Calculated properties

* Ni<sub>5</sub>MgAs (P4/mmm): r²SCAN theoretical band gap E<sub>g</sub> 0.00 eV
* In3GaAlSb5 (Imm2): HSE theoretical band gap E<sub>g</sub> 0.59 eV
* Mg<sub>2</sub>P<sub>2</sub>O<sub>7</sub> (P2<sub>1</sub>/c): PBEsol+U theoretical band gap E<sub>g</sub> 5.60 eV
* CsYbF<sub>3</sub> (Pm-3m): r²SCAN+rVV10 (remark: 4f levels left out) theoretical band gap E<sub>g</sub> 8.28 eV
* Ag<sub>4</sub>In<sub>2</sub>SnSb (Pm): HSE theoretical band gap E<sub>g</sub> 0.00 eV
* C<sub>2</sub>BrNO (P-1), at the lattice parameters of C<sub>2</sub>ClNO: evGW0@r²SCAN theoretical band gap E<sub>g</sub> 6.21 eV
* W3Ta7 (C2/m): GGA-PBEsol theoretical band gap E<sub>g</sub> 0.00 eV
* HfFeNi<sub>6</sub> (P4/mmm): OFR2 theoretical band gap E<sub>g</sub> 0.00 eV
* InGaMgO<sub>4</sub> (R3m): r²SCANh theoretical band gap E<sub>g</sub> 3.53 eV
* SrCd<sub>6</sub>ZnAg<sub>3</sub> (Amm2), pressurized to 2 GPa: HSE theoretical band gap E<sub>g</sub> 0.00 eV
* Cr<sub>4</sub>BC (I422): HSE theoretical band gap E<sub>g</sub> 0.00 eV
* C<sub>6</sub>H<sub>5</sub>FN<sub>2</sub>S<sub>2</sub> (P2<sub>1</sub>/c): DD-r²SCANH theoretical band gap E<sub>g</sub> 5.31 eV